| compound | case | method | remark | E_vac(after adsorption) − E_vac(before adsorption) [eV] | adsorbate spin magnetic moment from Hirshfeld partitioning (absolute value) [μ_B] |
|---|---|---|---|---|---|
| PH₃ adsorbed on the bare (111) surface of Si in a (2×2) adatom plus rest-atom reconstruction | coverage 0.65 per nm², intact | r2SCAN+rVV10 | the gap nearly closes, so it's sensitive to the cell and method | -0.55 | 0.00 |